Calculated properties

Crystal; Case; Method; Remark; Result
clean (0001) surface of ruthenium; "reaction C4H7O2* → C4H7O* + O* at a full inhibitor layer of butanoic acid (bound by nPrCOOH → C4H7O2* + ½ H2; 6.3 per nm²), 1.57 nm² of surface per supercell"; transition-state theory on r²SCAN+rVV10; "this method missed its lab check on layers' densities and losses; faster ways of decomposing weren't searched; the product can fall back, so it assumes a further step that takes 1 s; the products may lie far above their lowest places; with estimated vibrations"; "base-10 logarithm of the per-site net rate in s⁻¹ at 150 °C, assuming no competing reactions -12.5; base-10 logarithm of the per-site net rate in s⁻¹ at 250 °C, assuming no competing reactions -10.2; base-10 logarithm of the per-site net rate in s⁻¹ at 350 °C, assuming no competing reactions -8.6; base-10 logarithm of the per-site net rate in s⁻¹ at 450 °C, assuming no competing reactions -7.4"
amorphous Al2O3 with 7.2 OH per nm²; "reaction [C6H5FN]* + MoCl5 → Cl* + [C6H5FN]MoCl4 at a full inhibitor layer of FC6H4NH2 (bound by FC6H4NH2 + OH* → C6H5NF* + H2O; 3.6 per nm²), less one molecule per cell,, 1.11 nm² cell, gas at 10 Pa"; transition-state theory on HSE06-D3(BJ)//r²SCAN+rVV10; "not checked against measurements; from a constrained structure, not a true saddle; one patch of a glass that a learned potential made; the products lie above the transition state; the separated products may be too high; the slab has a lower form; with estimated vibrations"; "base-10 logarithm of the per-site net rate in s⁻¹ at 250 °C, assuming no competing reactions 3.0; base-10 logarithm of the per-site net rate in s⁻¹ at 400 °C, assuming no competing reactions 2.7; base-10 logarithm of the per-site net rate in s⁻¹ at 550 °C, assuming no competing reactions 1.9"
clean amorphous HfO2; reaction Ru(PhEt)(Et-chd) → Ru(PhEt)* + Et-chd (Ru(PhEt)(Et-chd) = (1-ethyl-1,4-cyclohexadiene)(ethylbenzene)ruthenium), cell footprint 1.19 nm², gas pressure set to 10 Pa; transition-state theory on rev-vdW-DF2//r²SCAN+rVV10; "this method missed its lab check on sticking probabilities; a lower path may exist; crowded by its periodic images; one patch of a glass that a learned potential made"; "base-10 logarithm of the per-site net rate in s⁻¹ at 150 °C, assuming no competing reactions -4.2; base-10 logarithm of the per-site net rate in s⁻¹ at 250 °C, assuming no competing reactions -2.4; base-10 logarithm of the per-site net rate in s⁻¹ at 350 °C, assuming no competing reactions -1.9; base-10 logarithm of the per-site net rate in s⁻¹ at 450 °C, assuming no competing reactions -1.6"
clean TiN(100) surface; "reaction Mo(CO)6 → Mo(CO)5* + CO* at a full inhibitor layer of octylphosphonic acid (bound by OctPO3H2 → PC8H18O3* + ½ H2; 5.0 per nm²), cell footprint 1.78 nm², gas pressure set to 10 Pa"; transition-state theory on r²SCAN+rVV10; "not checked against measurements; a surface atom is drawn up, over an unknown barrier; from a constrained structure, not a true saddle; the final products' energy is unknown; with estimated vibrations"; "base-10 logarithm of the per-site net rate in s⁻¹ at 150 °C, assuming no competing reactions -61.7; base-10 logarithm of the per-site net rate in s⁻¹ at 250 °C, assuming no competing reactions -50.3; base-10 logarithm of the per-site net rate in s⁻¹ at 350 °C, assuming no competing reactions -42.5"
(101) face of α-cristobalite (SiO2) bearing 4.9 single silanol groups per square nanometer; reaction O-H* + HfCp(NMe2)3 → O-Hf(C5H5)(NMe2)2* + HNMe2 (HfCp(NMe2)3 = (cyclopentadienyl)tris(dimethylamido)hafnium), cell footprint 1.63 nm², gas pressure set to 10 Pa; transition-state theory on r²SCAN+rVV10; "this method missed its lab check on sticking probabilities; a lower path may exist"; "base-10 logarithm of the per-site net rate in s⁻¹ at 150 °C, assuming no competing reactions 4.1; base-10 logarithm of the per-site net rate in s⁻¹ at 250 °C, assuming no competing reactions 4.1; base-10 logarithm of the per-site net rate in s⁻¹ at 350 °C, assuming no competing reactions 4.0; base-10 logarithm of the per-site net rate in s⁻¹ at 450 °C, assuming no competing reactions 3.7"
clean (110) surface of tungsten; "reaction SiH2(NEt2)2 → SiH(NEt2)2* + H* (SiH2(NEt2)2 = bis(diethylamino)silane) at a full inhibitor layer of aniline (bound by aniline → C6H6N* + ½ H2; 2.7 per nm²), cell footprint 1.48 nm², gas pressure set to 10 Pa"; transition-state theory on optB88-vdW//r²SCAN+rVV10; "not checked against measurements; assumes that the H is carried off; from a constrained structure, not a true saddle; the top may be a constrained point on the way into the layer; with estimated vibrations"; "base-10 logarithm of the per-site net rate in s⁻¹ at 150 °C, assuming no competing reactions 1.1; base-10 logarithm of the per-site net rate in s⁻¹ at 250 °C, assuming no competing reactions 0.3; base-10 logarithm of the per-site net rate in s⁻¹ at 350 °C, assuming no competing reactions -0.1"
wurtzite CoO(0001) with 5.7 bridging OH per nm² (a model of native cobalt oxide); "reaction [C4H9S]* + Ru(tmm)(CO)3 → [C4H9S]Ru(tmm)(CO)2* + CO (Ru(tmm)(CO)3 = tricarbonyl(trimethylenemethane)ruthenium) at a full inhibitor layer of butanethiol (bound by BuSH + OH* → C4H9S* + H2O; 5.7 per nm²), less one molecule per cell,, cell footprint 1.40 nm², gas pressure set to 10 Pa"; transition-state theory on HSE06-D3(BJ)//r²SCAN+rVV10; "not checked against measurements; from a constrained structure, not a true saddle; the final products' energy is unknown; with estimated vibrations"; "base-10 logarithm of the per-site net rate in s⁻¹ at 150 °C, assuming no competing reactions -49.1; base-10 logarithm of the per-site net rate in s⁻¹ at 250 °C, assuming no competing reactions -39.8; base-10 logarithm of the per-site net rate in s⁻¹ at 350 °C, assuming no competing reactions -33.5"
bare Cu(111); "reaction [C6H5N]H* + Ru(EtCp)(NC4H4) → [C6H5N]Ru(NC4H4)* + EtCpH (Ru(EtCp)(NC4H4) = (ethylcyclopentadienyl)(pyrrolyl)ruthenium) at a full inhibitor layer of aniline (bound by aniline → C6H6N* + ½ H2; 5.4 per nm²), less one molecule per cell,, 1.48 nm² cell, gas at 10 Pa"; transition-state theory on r²SCAN+rVV10; "not checked against measurements; a lower path may exist; from a constrained structure, not a true saddle; the final products' energy is unknown; with estimated vibrations"; "base-10 logarithm of the per-site net rate in s⁻¹ at 150 °C, assuming no competing reactions -63.8; base-10 logarithm of the per-site net rate in s⁻¹ at 250 °C, assuming no competing reactions -51.7; base-10 logarithm of the per-site net rate in s⁻¹ at 350 °C, assuming no competing reactions -43.5"
clean (110) surface of molybdenum; "reaction CH3S* → CH3* + S* at a full inhibitor layer of methanethiol (bound by MeSH → CH3S* + ½ H2; 7.8 per nm²), 1.54 nm² of surface per supercell"; transition-state theory on rev-vdW-DF2//r²SCAN+rVV10; "r2SCAN+rVV10 missed its lab check on layers' densities and losses; the product can fall back, so it assumes a further step that takes 1 s; the products may lie far above their lowest places; with estimated vibrations"; "base-10 logarithm of the per-site net rate in s⁻¹ at 150 °C, assuming no competing reactions 2.9; base-10 logarithm of the per-site net rate in s⁻¹ at 250 °C, assuming no competing reactions 2.2; base-10 logarithm of the per-site net rate in s⁻¹ at 350 °C, assuming no competing reactions 1.8"
amorphous MoO3 with 4.1 OH per nm² (a model of molybdenum's native oxide); "reaction Ru(EtCp)2 → C14H17Ru* + H* (by C-H scission; Ru(EtCp)2 = bis(ethylcyclopentadienyl)ruthenium) at a full inhibitor layer of pyridine (bound by pyridine → C5H4N* + H*; 2.0 per nm²), less one molecule per cell,, 1.46 nm² cell, gas at 10 Pa"; transition-state theory on HSE06-D3(BJ)//r²SCAN+rVV10; "not checked against measurements; an unconfirmed saddle; its electronic state is in doubt; one patch of a glass that a learned potential made; the product can fall back, so it assumes a further step that takes 1 s; with estimated vibrations"; "base-10 logarithm of the per-site net rate in s⁻¹ at 150 °C, assuming no competing reactions -25.3; base-10 logarithm of the per-site net rate in s⁻¹ at 250 °C, assuming no competing reactions -23.1; base-10 logarithm of the per-site net rate in s⁻¹ at 350 °C, assuming no competing reactions -21.6"
SiC (4H polytype, (0001) surface, one H bound to each top Si); reaction Si-H* + Hf(NEtMe)4 → Si-NEtMe* + HfH(NEtMe)3 (Hf(NEtMe)4 = tetrakis(ethylmethylamido)hafnium), cell footprint 1.56 nm², gas pressure set to 10 Pa; transition-state theory on ωB97M-V//r²SCAN+rVV10; "r2SCAN+rVV10 missed its lab check on sticking probabilities; a lower path may exist; on the hexagonally stacked one of this polytype's two terraces; with estimated vibrations"; "base-10 logarithm of the per-site net rate in s⁻¹ at 150 °C, assuming no competing reactions -27.4; base-10 logarithm of the per-site net rate in s⁻¹ at 250 °C, assuming no competing reactions -23.1; base-10 logarithm of the per-site net rate in s⁻¹ at 350 °C, assuming no competing reactions -20.2; base-10 logarithm of the per-site net rate in s⁻¹ at 450 °C, assuming no competing reactions -18.0"
bare CoSi2(111), ending in a Si-Co-Si trilayer; "reaction C4H9S* → C4H8 + SH* at a full inhibitor layer of butanethiol (bound by BuSH → C4H9S* + H*; 3.6 per nm²), 1.10 nm² cell"; transition-state theory on rev-vdW-DF2//r²SCAN+rVV10; "r2SCAN+rVV10 missed its lab check on layers' densities and losses; a higher saddle may lie on the way; a structure isn't fully relaxed; the loss may only thin the layer"; "base-10 logarithm of the per-site net rate in s⁻¹ at 150 °C, assuming no competing reactions -5.1; base-10 logarithm of the per-site net rate in s⁻¹ at 250 °C, assuming no competing reactions -1.4; base-10 logarithm of the per-site net rate in s⁻¹ at 350 °C, assuming no competing reactions 1.0; base-10 logarithm of the per-site net rate in s⁻¹ at 450 °C, assuming no competing reactions 2.7"